Simulation summary

substrate-free HfO2 film with a thickness of 6 cation layers, cut parallel to the (111) plane of the polar Pca21 crystal, polar axis c, with 1 × (OH⁻ added on the positive face and H⁺ added on the negative face), doped with 2 N for O and 1 O vacancy per 45 Å² cell, dopants in the outermost cation layer at the polarization's positive face / r2SCAN+rVV10 (remark: not checked against measurements; includes a lasting rearrangement of the host) / mean number of cations bound to N 3 / mean bond length of N 2.110 Å / mean Bader charge of N -1.72 e / mean number of cations bound to NH 3 / mean bond length of NH 2.30 Å / mean Bader charge of NH -1.26 e